Crystal  Symmetry  System  Method  Remark  Core-level Ba 3d binding-energy shift (relative to Ba on Hf's site at charge -2) [eV]
monoclinic HfO2  P21/c  Ba on Hf's site next to interstitial F, charge -3, on the O site with 3 Hf at 2.04 to 2.14 Å, atom: Ba with 7 O at 2.39 to 2.65 Å and 1 F at 2.54 Å, part of the defect  PBEsol ΔSCF on r2SCAN geometries  such values missed their lab check, which had only other elements  -0.06